## monoclinic Ba2 P3 Zn2 (space group C2/m)
r²SCAN+rVV10 results
rms displacement along one axis at 0 K (Ba): 0.039 Å
rms displacement along one axis at 0 K (Zn): 0.049 Å
rms displacement along one axis at 0 K (P): 0.052 Å

## monoclinic Cl8 Ga2 Ni1 (space group C2/c), evaluated at temperature T = 300 K
r²SCAN+U+rVV10 results
lattice thermal conductivity: 0.89 W/(m K)
isotopically pure lattice thermal conductivity: 0.90 W/(m K)
lattice thermal conductivity in 100 nm grains: 0.77 W/(m K)
lattice thermal diffusivity: 0.58 mm²/s
isochoric heat capacity: 1.55 MJ/(m³ K)
heat capacity weighted anharmonic linewidth percent of frequency: 3.1